When La2Co5NiCu4 (space group Cmmm) is calculated with hybrid DFT (HSE06), the computed bandgap energy is 0.00 eV.

We ran r2SCAN+rVV10 on CuAu-I-type platinum manganese and found that its net magnetization is 0.00 μB per atom.

We ran hybrid DFT (HSE06) on Mg3Zn2O5 (space group C2/m) and found that its a-axis lattice constant is 9.929 Å, its cell length b is 2.994 Å, its unit-cell edge length c is 7.325 Å, its density is 4.973 g/cm^3, its average nearest-neighbor distance ⟨dNN⟩ is 2.106 Å and its interaxial angle β in the conventional cell is 119.5 °.

We ran DFT (PBEsol) on CoHf4Mg (space group No. 123) and found that its net magnetization is 0.05 μB per atom.

When BiCd2O6Sc (space group No. 146) is calculated with hybrid DFT (HSE06), the computed bandgap energy is 2.63 eV.

We ran DFT (PBEsol) on thallium hexafluoroantimonate (space group No. 12) (+0.5% (001) biaxial strain) and found that its mean atomic volume is 19.6 Å³/atom.

When CdO6SnTe (space group No. 149) is calculated with MS0, the mean atomic volume is 13.1 Å³/atom.

When Al6PdY2 (space group No. 164) is calculated with DFT (r2SCAN), the mean atomic volume is 19.0 Å³/atom.

We ran DFT (r2SCAN) on CsMgSb3Zn3 (space group No. 25) (remark: without LO-TO splitting) and found that its highest optical phonon frequency at Γ is 263 1/cm.

We ran AM05 on ordered Al0.5In0.5P0.25As0.75 (space group No. 12) (remark: doubtful: it includes the strain energy of another functional's geometry) and found that its enthalpy of formation is -0.11 eV/atom.

When Cd2GaLiS4 (space group No. 121) (+3% (001) biaxial strain) is calculated with DFT (r2SCAN) (remark: without LO-TO splitting), the highest optical phonon frequency at Γ is 338 1/cm.

We ran hybrid DFT (HSE06) on FePdRe (space group No. 156) (remark: not the ground state; doubtful) and found that its C13 is 121.5 GPa, its C33 is 478.3 GPa, its C44 is 92.28 GPa, its Poisson's ratio (Hill) is 0.325, its aggregate compressional wave velocity VP is 5.361 km s⁻¹ and its transverse acoustic velocity vT in polycrystalline form is 2.732 km s⁻¹.

When potassium cyanide (space group No. 9) is calculated with PET-OMat-S (machine-learned potential), the mean atomic volume is 23.9 Å³/atom.

When MgPd2V (space group No. 123) is calculated with optB86b-vdW, the DOS within ~0.2 eV of EF is 0.752 states/eV per atom.

We ran DFT (LDA) on Au2InPt (space group No. 123) and found that its mean atomic volume is 16.8 Å³/atom.

We ran DFT (PBEsol) on ordered Mg0.75Zn0.25Au (space group No. 123) and found that its ρ(300 K) is 7.7 uOhm cm.